{"formula": "AlAu4MgZn2", "sg": "R-3m, no. 166", "case": "Si_Al, 1 in 4", "xc": "DFT-HSE06", "N(E) within ~0.4 eV of EF [states/eV per atom]": 0.219}
{"formula": "BP2Ti6", "sg": "P-62m, no. 189", "case": "V_P^×, 27-atom cell", "xc": "DFT-PBEsol", "N(E) within ~0.4 eV of EF [states/eV per atom]": 0.660}
{"formula": "Al5Ni2RhRu2", "sg": "P4mm, no. 99", "xc": "DFT-PBEsol", "N(E) within ~0.2 eV of EF [states/eV per atom]": 0.471, "GH [GPa]": 107.8, "aggregate Young's modulus Y (VRH) [GPa]": 273.4, "elastic stiffness constant C11 [GPa]": 302.8, "elastic stiffness constant C12 [GPa]": 151.2, "elastic stiffness constant C13 [GPa]": 130.7}
{"formula": "CrRh2(010) surface", "sg": "Cmcm, no. 63", "case": "6.8 Å film", "xc": "DFT (LDA)", "surface energy [J/m²]": 3.40}
{"formula": "dinickel silicide", "sg": "Pmmn, no. 59", "case": "Si_Ni^× (13-fold site), 36-atom cell, Si-rich", "xc": "DFT-HSE06", "remark": "doubtful: it includes the strain energy of another functional's geometry", "E_form [eV]": 0.72}
{"formula": "Ir3Pt3V2", "sg": "P-6m2, no. 187", "xc": "DFT-r2SCAN", "N(E) within ~0.4 eV of EF [states/eV per atom]": 0.829}
{"formula": "Ag5F8In", "sg": "I-4, no. 82", "case": "V_Ag^× (11-fold site), 28-atom cell", "xc": "r²SCAN+D3(BJ)-ATM", "net magnetic moment of the simulation cell (spin only) [μ_B]": 1, "maximum site-projected spin moment [μ_B]": 0.462}
{"formula": "Br4CoCu2(101) surface", "sg": "I-42m, no. 121", "case": "4.9 Å film", "xc": "GW (G₀W₀@r²SCAN)", "calculated band gap Eg [eV]": 3.60}